| Crystal | Space group | System | Theory | Remark | Result | experiment |
|---|---|---|---|---|---|---|
| alpha-GeSe | Pnma | Se vacancy | r2SCAN+rVV10 with HSE06 band edges | - | transition level above valence band (+2/0) 0.40 eV; transition level below conduction band (+2/0) 0.96 eV | - |
| alpha-aluminium oxide | #167 | Cl–H defect pair (Cl$_{\mathrm{O}}$–H$_{\mathrm{i}}$) | r²SCAN | - | metastable transition level above valence band (+2/+1) 5.29 eV; metastable transition level above valence band (+1/0) 3.37 eV | - |
| InLaS$_{3}$ | #62 | In vacancy | HSE06 | further charges may be stable | transition level above valence band (+1/-1) 0.95 eV; transition level below conduction band (+1/-1) 0.84 eV; transition level above valence band (-1/-3) 1.33 eV; transition level below conduction band (-1/-3) 0.46 eV | - |
| AlMg$_{2}$AgTe$_{4}$ | #121 | Te vacancy | r2SCAN+rVV10 with HSE06 band edges | - | zero phonon line (hole capture at charge -1) 1.90 eV; relaxation energy (hole capture at charge -1) 0.36 eV; mean phonon energy (hole capture at charge -1) 22 meV; lower bound on the Huang Rhys factor (hole capture at charge -1) 16.5; classical barrier to nonradiative capture (hole capture at charge -1) 1.61 eV; emission peak if radiative (hole capture at charge -1) 1.54 eV | - |
| NiMn$_{x}$Cu$_{1-x}$F$_{6}$ (x = 0.25) | #148 | randomly substituted solid solution | r2SCAN+U | - | mean sizes of spin moments in atomic spheres (Ni) 2.03 μB; mean sizes of spin moments in atomic spheres (Cu) 1.16 μB; mean sizes of spin moments in atomic spheres (Mn) 2.54 μB | - |
| InPtEr(11$\bar{2}$1) slab | #189 | outermost layer 0.5 Pt (out of PtIn), subsurface 2 Pt | r²SCAN | - | work function 3.90 eV | - |
| Cu2BS3 | Cc | (110) surface, ending in Cu over S and Cu | r²SCAN | - | work function 5.56 eV | - |
| zinc-blende CdSe | F-43m | F on Se's site | HSE06 | - | transition level above valence band (+1/0) 1.51 eV; transition level below conduction band (+1/0) 0.01 eV | - |
| CuPd$_{2}$Ba$_{6}$ | #12 | - | r2SCAN+rVV10 | - | magnetisation 0.017 T; spin polarisation at Fermi level 28 % | - |
| Al$_{2}$GaAs$_{3}$ | #9 | As antisite on the Ga site, in the growth that favours it most | r2SCAN with HSE06 band edges | - | formation energy with Fermi level in mid gap 1.66 eV | - |
| cadmium germanium nitride (CdGeN$_{2}$) | #122 | N vacancy | r2SCAN with HSE06 band edges | - | transition level above valence band (+3/+2) 0.50 eV; transition level below conduction band (+3/+2) 1.52 eV; transition level above valence band (+2/+1) 0.51 eV; transition level below conduction band (+2/+1) 1.51 eV; transition level above valence band (+1/0) 2.01 eV; transition level below conduction band (+1/0) 0.02 eV | - |
| Li2LaTa2O7 | I4/mmm | (101) surface, ending in half a plane of La over O | r²SCAN | - | surface energy 1.21 J/m2 | - |
| Rb$_{3}$GePSe$_{7}$ | #2 | F-for-Se substitution, site 2i at 0.46 0.08 0.28, in the growth that favours it most | r2SCAN+rVV10 with HSE06 band edges | - | formation energy with Fermi level in mid gap 1.07 eV | - |
| ordered Sr$_{0.5}$Ca$_{1.5}$Ge | #26 | - | r2SCAN with HSE06 band edges | - | p type limit above valence band -0.43 eV; n type limit below conduction band -0.56 eV | - |
| CaReO$_{4}$Cl·2H$_{2}$O(130) slab | #63 | outermost layer O (out of ReO$_{4}$), subsurface ClH$_{2}$, ReO$_{3}$ (out of ReO$_{4}$) and Ca | r²SCAN | - | filled surface states above valence top 0.57 eV; tensile surface stress averaged over directions 0.4 N/m | - |
| Ni$_{9}$O$_{10}$(1$\bar{1}$0) slab | #2 | outermost layer O, subsurface Ni, O, Ni and O | r2SCAN+U | - | tensile surface stress averaged over directions 0.9 N/m | - |
| rock-salt barium sulphide | - | O-for-S substitution | r2SCAN+rVV10 with HSE06 band edges | - | emission width at 300 K (electron capture at charge +1) 0.44 eV | - |
| Fe0.75Cd0.25Pt | P4/mmm | random alloy | r²SCAN | - | mixing energy 55.3 meV/atom; interaction parameter 0.589 eV per shared site; net spin moment 1.37 μB/atom; density 14.91 g/cm³; volume above Vegard's law 0.8 % | - |
| Sn$_{4}$Pd$_{3}$IrSr$_{2}$(100) slab | #115 | outermost layer SrIrPdSn$_{2}$, subsurface SrPd$_{2}$Sn$_{2}$ | r²SCAN | - | work function 3.85 eV | - |
| θ-TaN | P-6m2 | (10-10) surface, ending in Ta over N | r²SCAN | - | work function 5.55 eV | TaN (phase not stated): work function 4.3 eV (film, approximate, gate metal) |
| GeSe$_{2}$O$_{6}$(010) slab | #14 | outermost layer O, subsurface O, Se, O and Ge, from the bulk band edges | HSE06 | - | electron affinity 4.56 eV | - |
| Bi$_{2}$Ca$_{3}$Te$_{6}$(0001) slab | #166 | outermost layer Te, subsurface Bi, from the bulk band edges | HSE06 | - | ionization potential 5.39 eV | - |
| zircon (ZrSiO$_{4}$) | - | Cl-for-O substitution | r2SCAN with HSE06 band edges | - | emission width at 300 K (hole capture at charge -1) 0.89 eV | - |
| orthorhombic TiY$_{2}$O$_{5}$ | #62 | - | r²SCAN | - | formation energy -3.74 eV/atom | - |